Calculated properties

| Formula | Space group | System | Method | Remark | Net spin on the atom (in its Voronoi cell) [electrons] |
|---|---|---|---|---|---|
| diamond cubic Si | Fd-3m | interstitial vanadium (V, which isn't a vacancy), charge 0, spin 5/2, about Td symmetry, nucleus: Si with 4 Si at 2.35 to 2.36 Å, 8.18 Å from the atom with the most spin, mean of 12 alike | r²SCAN on HSE06 geometries | the ground state is unsure | 0.007 |
| β-Si₃N₄ | - | N interstitial, charge -2, spin 1/2, about C1 symmetry, nucleus: Si with 4 N at 1.70 to 1.76 Å, 2.89 Å from the atom with the most spin | PBEsol on HSE06 geometries | this charge is never the stable one | 0.004 |
| 4H-SiC | - | complex of C-site Cl and a Si monovacancy, 4H polytype, charge +2, spin 3/2, on the hexagonal site of Si and the quasi-cubic site of C, about Cs symmetry, nucleus: Si with 4 C at 1.84 to 1.90 Å, 1.84 Å from the atom with the most spin | DD-PBE0 on HSE06 geometries | a state with opposed spins is lower; the ground state is unsure | 0.013 |
| HfO₂ | Pca2₁, #29 | Hf-site Si, charge +1, spin 1/2, about C1 symmetry, nucleus: Hf with 7 O at 2.00 to 2.72 Å, 2.72 Å from the atom with the most spin | DD-PBE0 on HSE06 geometries | the electron may be partly the host's own | -0.002 |
| quartz (SiO₂) | P3₂21, #154 | complex of H in an interstitial position and H in an interstitial position, charge -1, spin 1/2, about C2 symmetry, nucleus: Si with 4 O at 1.58 to 1.63 Å, 2.71 Å from the atom with the most spin, mean of 2 alike | r²SCAN on HSE06 geometries | this charge is never the stable one | 0.002 |